SCAN+rVV10 gives ordered In0.5Ga0.5VO4 (C2/m) an alloy formation enthalpy from the Cmcm parent compounds InVO4 and GaVO4 of -1.874 meV atom⁻¹.